DFT results

The reaction SiH2(NEt2)2 → SiH(NEt2)2* + H* (SiH2(NEt2)2 = bis(diethylamino)silane) at a full inhibitor layer of (dimethylamino)trimethylsilane (bound by SiMe3(NMe2) → SiC5H14N* + ½ H2; 2.0 per nm²) on bare Mo(110) (1.54 nm² cell, gas at 10 Pa) was studied in transition-state theory on rev-vdW-DF2//r2SCAN+rVV10 (remark: not checked against measurements; from a constrained structure, not a true saddle; the inhibitors move aside, over an unknown barrier; the top may be a constrained point on the way into the layer; with estimated vibrations), where its Arrhenius activation energy at 250 °C, relative to the adsorbed state equals 0.77 eV, its decadic logarithm of the rate coefficient in s⁻¹ for reaction out of the adsorbed state at 250 °C equals 4.6, its log10 of the rate constant of the reverse reaction in s⁻¹ at 250 °C equals -2.6 and its log10 of the reactive uptake coefficient at 250 °C equals -10.4.
Within rev-vdW-DF2, NH3 adsorbed on N/Ti-terminated TiN(100) (A = 1.07 nm²) is found to have a work function of the adsorbate-covered surface at 0.9 per nm² of 2.63 eV, a Bader net charge per adsorbed species (mean) at 0.9/nm² of 0.03 e, a work function of the adsorbate-covered surface at 3.7 per nm² of 2.29 eV, a Bader net charge per adsorbed species (mean) at 3.7/nm² of -0.07 e, a work function of the adsorbate-covered surface at 5.6 per nm² of 2.43 eV and a Bader net charge per adsorbed species (mean) at 5.6/nm² of -0.10 e.
Within ωB97M-V//ωB97X-D3(BJ), the gas-phase ion-pair formation e⁻ + Hf(EtCp)(NMe2)3 → Hf(EtCp)(NMe2)2⁺ (rearranged) + NMe2⁻ + e⁻ (remark: not checked against measurements) is found to have a thermodynamic energy threshold E_thr at 0 K of 8.31 eV.
Within r2SCAN+rVV10, BF3 adsorbed on Cl-terminated Si(100)-(2×1) with one Cl per dimer atom (0.85 intact molecules per nm²) is found to have a Bader charge on the adsorbate (net, positive for electron loss) of -0.02 e and an adsorbate-induced shift of the vacuum level of 0.05 eV.
The 1/2⟨110⟩{001} edge dislocation in carborundum in F-43m (Burgers vector 1/2⟨110⟩, line along ⟨110⟩, glide plane (001), core structure: 5/7 ring, dipole array with cores 15 Å apart) was studied in DFT-r2SCAN (remark: not checked against measurements; the crystal between the cell's cores is strongly sheared), where its smallest Si-C bond distance at the C core of the dislocation equals 1.79 Å, its max. Si-C bond length, C core equals 2.07 Å and its homonuclear C-C bond length, C core equals 1.64 Å.
gaseous Ru(NH2) (name: amidoruthenium) was studied in CCSD(T)//ωB97X-D3(BJ) (remark: not checked against measurements), where its ionisation energy (vertical) equals 7.26 eV, its ionization energy (adiabatic) equals 7.27 eV and its EA_v equals 0.85 eV.
A vacant aluminum site in sapphire (aluminum(III) oxide) (charge +3, spin 2, about C1 symmetry, nucleus: O with 3 Al at 1.84 to 1.94 Å, 2.73 Å from the atom with the most spin) was studied in DFT-HSE06 (remark: a lower, rearranged state exists; the state is in doubt; the ground state is unsure), where its a_iso(¹⁷O) equals -12.7 MHz, its axial component of the ¹⁷O hyperfine tensor, (A∥ − A_iso)/2 equals -27.6 MHz, its oxygen-17 quadrupole coupling constant (QCC) equals -10.7 MHz, its ηQ equals 0.19, its spin density integrated over the atom's Voronoi cell equals 0.691 electrons and its l = 0 projected spin population in the atom's PAW sphere equals 0.011 electrons.
interstitial N at the Σ7 (321)[-111] symmetric tilt grain boundary in CsCl-type NiAl (1.09 solute atoms per nm²) was studied in DFT-r2SCAN (remark: not checked against measurements), where its most-stable-site segregation energy, bulk NiAl same-site reference, negative when bound equals -1.15 eV.